Calculated properties

Formula, System, Theory, Remark, Electron work function [eV]
Nb₂S₂SeTe, free-standing 2D crystal, PBEsol, doubtful, 5.61
CuCl₂, "free-standing 2D crystal, -1.2% uniaxial strain in its plane, at right angles to a shortest lattice vector", LDA, doubtful, 6.77
OsReO₆, "free-standing 2D crystal, +3.2% biaxial strain in its plane", LDA, doubtful, 6.39
ReSeTe, sheet, r2SCAN, -, 4.41
In₂O, free-standing 2D crystal, optB88-vdW, doubtful, 4.55
HfTaS2Se2, sheet, r2SCAN+SOC, -, 5.05
MoReS4, sheet, r2SCAN+SOC, -, 4.56
NbSnSe₄, "free-standing 2D crystal, +2% biaxial strain in its plane", r2SCAN+SOC, -, 5.62
NbWTe4, "sheet, +2% uniaxial strain in its plane, at right angles to a shortest lattice vector, other dimensions held", r2SCAN, -, 5.06
Nb₂S₃Te, "free-standing 2D crystal, -1.6% uniaxial strain along a shortest lattice vector", r2SCAN, doubtful, 5.91
AgF, free-standing 2D crystal, PBEsol, -, 7.39
GeSeTe, "free-standing 2D crystal, -0.5% biaxial strain in its plane", SOGGA, doubtful, 4.93
Ga₂Sb₂STe₅, free-standing 2D crystal, LDA, doubtful, 4.79
SnGeBi₄Se₈, "free-standing 2D crystal, +4% biaxial strain in its plane", HSEsol, "doubtful: the run may have ended in a false, metastable or unconverged electronic or spin state", 6.13
PdNb₂Se₆, free-standing 2D crystal, LDA, -, 5.51
NpTeO₅, free-standing 2D crystal, SOGGA, doubtful, 5.59